Calculated properties

We ran HSE06 ΔSCF on r2SCAN+rVV10 geometries on a Si atom (in C3H9Si; bonded to 3 C, and to O of the surface) of reacted SiMe3Cl (split into C3H9Si (on Cu and O) and Cl (on Cu)) on pristine Cu2O (111) facet (0.81 nm⁻² coverage) (remark: not checked against measurements; another termination may be more stable; the surface is metastable, as it has a lower form; includes a rearrangement of the slab; other products may be lower) and found that its core-level Si 2p3/2 binding-energy shift (relative to Si bonded to 3 C and Cl in gaseous SiMe3Cl) is -0.61 eV. When an O atom (bonded to 1 In, 1 Ga and 2 Zn; 3.17 Å from the defect) at an O vacancy (charge 0; the missing O was bonded to 1 In and 3 Zn; nearest metals Zn at 1.5 Å, Zn at 1.6 Å, Zn at 1.6 Å, In at 2.4 Å and Zn at 3.6 Å) in amorphous phase of In-Ga-Zn-O with 1:1:4 cation stoichiometry is calculated with HSE06 on r2SCAN geometries (remark: such values missed their lab check; a learned potential made the glass), the quadrupole coupling C_Q of ¹⁷O is 3.91 MHz. When a hydrogen-for-arsenic substitution in tetragonal Al2 As1 Sb1 (P-4m2) (ordered alloy) is calculated with r2SCAN+rVV10, the unpaired electrons (charge 0) is 0.0, the unpaired electrons (charge -1) is 1 and the local moment on the H atom (charge -1, in its PAW sphere) is 0.00 μB. We ran DFT-PBEsol on ZrO2:(Ba,Ta) in the polar Pca2₁ phase, on 6.25% and 12.5% of cation sites respectively (zero pressure, one Zr26Ta4Ba2O64 SQS) and found that its mean static permittivity (at fixed strain) is 28.8, its static permittivity along the long axis a (at fixed strain) is 25.3, its static permittivity along b (at fixed strain) is 32.2 and its static permittivity along the polar axis c (at fixed strain) is 29.0. We ran PBEsol ΔSCF on r2SCAN+rVV10 geometries on an N atom (in C4H13HfN2O; bonded to 2 C and Hf) of the adsorbed product of the step O-Hf(NMe2)3* + H2O → O-Hf(NMe2)2(OH)* + HNMe2 (earlier: Hf(NMe2)4 binds at O-H and loses NMe2 as HNMe2) on monoclinic ZrO2(-111) hydroxylated to 4.5 bridged OH groups/nm² (0.75 nm⁻² coverage) (remark: not checked against measurements; the product may have lower forms) and found that its core-level N 1s binding-energy shift (relative to N bonded to 2 C and Hf in gaseous Hf(NMe2)4) is -0.57 eV. When the reaction Ir(hfac)(CO)2(g) + 5 NH3(g) → Ir(s) + 2 CO2(g) + 5 HCN(g) + 5/2 H2(g) + 6 HF(g) (hfac: hexafluoroacetylacetonate) is calculated with CCSD(T) with measured sublimation enthalpies, the reaction enthalpy at 298 K is 3.71 eV. When CH2C(CH2)NCHC adsorbed on Si-terminated NiSi2(111) precovered with 15.6 Si per nm² (1.15 nm² cell) is calculated with rev-vdW-DF2 (remark: this method missed its lab check on clean surfaces; the surface itself rearranges), the formation energy (against CH4(g), NH3(g) and H2(g)) is 6.62 eV and the change in adsorption energy from the clean surface (positive if weaker) is 0.55 eV. When the aqueous reaction with reactants SiHF2(SiH3) and NH2OH and products SiF2(ONH2)(SiH3) and H2 (undissociated solutes at 1 mol L⁻¹ in pure water, no explicit solvent molecules) is calculated with PBE0-D3(BJ)/SMD//B3LYP-D4 (remark: checked against only a few measurements), the Gibbs energy of reaction at 25 °C is -70.0 kJ/mol. We ran DFT-r2SCAN on an O atom (bonded to 1 In, 1 Ga and 1 Zn; 3.30 Å from the defect) at an O vacancy holding one H (charge +1; as H on metal; the missing O was bonded to 1 In and 2 Ga; nearest metals Ga at 1.8 Å, Ga at 2.2 Å, In at 3.3 Å, In at 3.4 Å and Ga at 3.5 Å) in amorphous phase of In-Ga-Zn-O with 1:2:1 cation stoichiometry (remark: not checked against measurements; a learned potential made the glass; without the cell's charged background, about 0.2 eV higher per unit of positive charge; with the core hole its sign may differ) and found that its initial-state O 1s binding-energy shift (relative to its element's mean in the defect-free film) is -0.20 eV and its initial-state O 1s binding-energy shift (relative to the same atom without the defect) is 0.32 eV. When the third intermediate in the aqueous cleavage of the In-O bond of In(OH)2(H2O)-OSi(OH)3 (a cluster model of a silicate of In) by H2O2 (keeping its O-O bond) (3 further explicit waters, etchant at 1 mol/L, a path on which the metal first binds the new group; at this point: with the bond whole and a new group other than water on the metal) is calculated with B3LYP-D4/C-PCM, the In-O distance (bond to the leaving group) is 2.362 Å. We ran transition-state theory on HSE06-D3(BJ)//r2SCAN+rVV10 with a ωB97M-V cluster correction on the etch step (*Ge)(*GeH)GeF2 + H2O(g) → (*Ge)GeF2(OH) + *GeH2 (H2O breaking the Ge-Ge chain bond; once the site has reacted with 1 HF) on Ge(110), with one H on each top Ge atom (1.36 nm² cell) (remark: r2SCAN+rVV10 missed its lab check on barriers) and found that its log10 of the rate of crossing the barrier in s⁻¹ (from the gas at 1 Torr, per free site, 25 °C) is -21.7, its log10 of the rate of crossing the barrier in s⁻¹ (from the gas at 1 Torr, per free site, 250 °C) is -11.6, its log10 of the rate of crossing the barrier in s⁻¹ (from the gas at 1 Torr, per free site, 600 °C) is -6.1, its log10 of the rate constant of crossing the barrier in s⁻¹ (from the adsorbed state, 25 °C) is -16.1, its log10 of the rate constant of crossing the barrier in s⁻¹ (from the adsorbed state, 250 °C) is -4.4 and its log10 of the rate constant of crossing the barrier in s⁻¹ (from the adsorbed state, 600 °C) is 1.8. When SiH(OSiH3)2-SiH3 as a cluster model of native oxide on Si, Si-Si bond oxidized by H2O2(aq) with HCl(aq) (3 additional explicit water molecules, 1 M preassociated etchant, single-step oxidation) is calculated with ωB97M-V/SMD//B3LYP-D4 (remark: this method missed its lab check), the electronic energy of the reactant complex relative to the separated reactants is -25.1 kJ/mol, the electronic energy of the transition state relative to the separated reactants (2 Si-O bonds form, Si-Si breaks, O-O breaks and 3 H transfers) is 59.5 kJ/mol and the electronic energy of the product complex relative to the separated reactants is -592.6 kJ/mol.